{"compound": "alpha-Al2O3", "space_group": "R-3c", "system": "interstitial Ni, charge -1, spin 1/2, about C1 symmetry, nucleus: Al with 5 O at 1.83 to 2.07 Å and 1 Ni at 2.28 Å, 2.28 Å from the atom with the most spin", "method": "hybrid DFT (HSE06)", "remark": "this charge is never the stable one", "aluminum-27 nuclear quadrupole coupling eQV_zz/h [MHz]": -11.4, "EFG asymmetry parameter η": 0.66, "Voronoi spin population of the atom [electrons]": 0.120, "atomic s spin population ρs (PAW sphere) [electrons]": 0.047, "PAW-sphere p spin population of the atom [electrons]": 0.029, "Nd↑ − Nd↓ in the atom's PAW sphere [electrons]": 0.007}
{"compound": "AlN", "system": "Ti on the Al site adjacent to Hf on the Al site (Ti_Al–Hf_Al), charge -1, spin 3/2, about C1 symmetry, nucleus: Al with 4 N at 1.85 to 1.92 Å, 2.93 Å from the atom with the most spin", "method": "PBEsol on HSE06 geometries", "remark": "the ground state is unsure", "aluminum-27 nuclear quadrupole coupling eQV_zz/h [MHz]": -3.76, "Voronoi spin population of the atom [electrons]": 0.114}
{"compound": "monoclinic ZrO2", "space_group": "P21/c", "system": "Al on Zr's site next to Al on Zr's site, charge -1, spin 1/2, about C1 symmetry, nucleus: Al with 6 O at 1.88 to 2.01 Å, part of the defect, 1.92 Å from the atom with the most spin", "method": "DD-PBE0 on HSE06 geometries", "remark": "this charge is never the stable one", "aluminum-27 nuclear quadrupole coupling eQV_zz/h [MHz]": 3.50, "Voronoi spin population of the atom [electrons]": -0.007}
{"compound": "HfO2", "space_group": "Pca21", "system": "O-site vacancy adjacent to Al on the Hf site (V_O–Al_Hf), charge 0, spin 1/2, on the O site with 4 Hf at a mean 2.18 Å, about C1 symmetry, nucleus: Al with 6 O at 1.91 to 2.12 Å, part of the defect, 3.77 Å from the atom with the most spin", "method": "hybrid DFT (HSE06)", "remark": "the electron may be partly the host's own", "aluminum-27 nuclear quadrupole coupling eQV_zz/h [MHz]": -3.49, "EFG asymmetry parameter η": 0.79, "Voronoi spin population of the atom [electrons]": 0.003}
{"compound": "beta-Ga2O3", "system": "Ti on the Ga site adjacent to Al on the Ga site (Ti_Ga–Al_Ga), charge 0, spin 1/2, on the Ga site with 6 O at a mean 2.00 Å and the Ga site with 6 O at a mean 2.00 Å, about C1 symmetry, nucleus: Al with 6 O at 1.87 to 2.00 Å, part of the defect, 3.04 Å from the atom with the most spin", "method": "PBEsol on HSE06 geometries", "aluminum-27 nuclear quadrupole coupling eQV_zz/h [MHz]": -1.58, "Voronoi spin population of the atom [electrons]": 0.006}
{"compound": "HfSiO4", "space_group": "I41/amd", "system": "Al on Si's site next to Y on Hf's site, charge -1, spin 1/2, about Cs symmetry, nucleus: Al with 4 O at 1.70 to 1.79 Å, part of the defect, 1.79 Å from the atom with the most spin", "method": "r2SCAN on HSE06 geometries", "remark": "the sign means little, as η is near 1", "aluminum-27 nuclear quadrupole coupling eQV_zz/h [MHz]": -12.6}
{"compound": "rutile GeO2", "space_group": "P42/mnm", "system": "Ga on the Ge site adjacent to Al on the Ge site (Ga_Ge–Al_Ge), charge -1, spin 1/2, about Cs symmetry, nucleus: Al with 6 O at 1.84 to 1.98 Å, part of the defect, 1.98 Å from the atom with the most spin", "method": "r2SCAN on HSE06 geometries", "aluminum-27 nuclear quadrupole coupling eQV_zz/h [MHz]": -3.58, "Voronoi spin population of the atom [electrons]": -0.007}